[PBEsol] tetragonal (P42/nmc) Hf0.5Zr0.5O2 with Y on 12.5% of the cation sites and compensating vacancies on 3.12% of the O sites, clamped to the polar phase's (001) plane at +2% biaxial strain, in its own lowest orientation, one quasi-random Hf14Zr14Y4O62 cell (remark: the same calculation in r2SCAN+rVV10 missed its lab check; the tetragonal cell is distorted, and is tetragonal only on average): energy relative to the polar Pca21 film = 12.0 meV per formula unit
[r2SCAN] zircon-type HfSiO4, N–N complex (NO–NO), lowest-energy configuration for each charge state (remark: the pair may not be bound; not checked against measurements): relaxation volume (charge -2, Fermi level at the valence band top) = 7.1 Å³, relaxation volume (charge -2, Fermi level at the conduction band bottom) = -0.8 Å³, slope of the formation energy with tensile biaxial strain in the (001) plane (charge -2, Fermi level at the valence band top) = -98 meV/%, slope of the formation energy with tensile strain under uniaxial stress along [100] (charge -2, Fermi level at the valence band top) = -47 meV/%